First-principles data

Crystal & Symmetry & Case & Method & Remark & Result \\
\hline
CuPt4Nb5 & P4/mmm, tetragonal & - & DFT-PBEsol & without LO-TO splitting & highest-frequency Γ mode without LO–TO splitting 245 cm⁻¹ \\
Bi2La3Se & - & (10-10) surface slab, roughly 12 angstroms thick, using the ordered phase's crystallographic axes & DFT-HSE06 & - & calculated band gap E_g 0.0 eV \\
Pd4W3V5 & I4mm, tetragonal & - & DFT-PBEsol & - & isotropic aggregate V_P 4.718 km s⁻¹; speed of sound (shear waves, polycrystal) 1.597 km s⁻¹; Debye temperature from elastic constants 223.2 K \\
SnNi2Sb & P-6m2, hexagonal & - & HSE12s & - & calculated band gap E_g 0.0 eV \\
Cu3Au-type SnNi3 & - & - & LAK & - & electronic DOS in a window of about ±0.4 eV centered on the Fermi energy 0.750 states/eV per atom \\
InCuLu & P-62m, hexagonal & - & DFT-r2SCAN & - & unit cell dimension a 7.304 Å; unit-cell edge length c 3.867 Å; mass density 9.852 g/cm3; mean nearest-neighbour (NN) spacing 2.788 Å; shortest interatomic contact 2.691 Å \\
Zn2SrK2Se2S2 & Cm, monoclinic & - & DFT-HSE06 & - & average S nearest-neighbor distance 2.363 Å; average Se nearest-neighbor distance 2.472 Å \\
Sr6N2OF3 & C2/m, monoclinic & - & DFT-r2SCAN & - & electronic DOS in a window of about ±0.4 eV centered on the Fermi energy 0.256 states/eV per atom \\
KH4F5 & I41/a, tetragonal & substitutional Cs on the K site (Cs_{K}), 1 out of 4 & DFT-HSE06 & - & calculated widest band gap in the vicinity of the Fermi level 9.631 eV; calculated electronic gap between occupied and empty levels 9.631 eV \\
GaInCa3 & - & (001) surface slab, approximately 8 Å in thickness, {110}-oriented in the parent tetragonal frame, lithium in place of the outermost calcium & HISS & - & calculated band gap E_g 0.0 eV \\
(100)-oriented ZnBaGe3 surface & I4mm, tetragonal & 4.7-Å-thick slab & BLYP & - & workfunction 3.0 eV \\
LaYGaAl & F-43m & neutral Y vacancy, 32-atom cell & DFT-HSE06 & - & electronic DOS in a window of about ±0.4 eV centered on the Fermi energy 0.403 states/eV per atom \\
(010)-oriented SnRbCl3 surface & Amm2, orthorhombic & 11.4-Å-thick slab & rev-vdW-DF2 & doubtful: the cells may differ in a second way, such as a distortion that only some of them made, so their differences needn't come from the stated change & calculated band gap E_g 2.5 eV \\
(100)-oriented CuRh3Mg4 surface & I4/mmm, tetragonal & 6.6-Å-thick slab & DFT-HSE06 & - & electronic DOS in a window of about ±0.2 eV centered on the Fermi energy 0.337 states/eV per atom \\
Cs2Ca2PAs & P4mm & Bi substituting for P, 12.5% Bi & SCAN0 & - & calculated widest band gap in the vicinity of the Fermi level 3.035 eV; calculated electronic gap between occupied and empty levels 3.035 eV \\
orthorhombic CaH2 & - & neutral Ca vacancy (V_{Ca}), 24 atoms/cell & HSE06@PBE & - & calculated widest band gap in the vicinity of the Fermi level 3.520 eV; calculated electronic gap between occupied and empty levels 3.520 eV \\